First-principles data

Crystal & Case & Theory & Harmonic vibrational frequency (intensity-weighted average) [cm^-1] \\
\hline
H/Si(110) (H-capped everywhere but the reacting site) & band of the rock of GeH3 bonded to Ge (2 modes per cell) at the reacting site before the step GeH3* → GeH* + H2(g) (at two bonded surface atoms (Ge-GeH3 and Ge-H)), slab model with a cell area of 1.3 nm² & rev-vdW-DF2 & 447 \\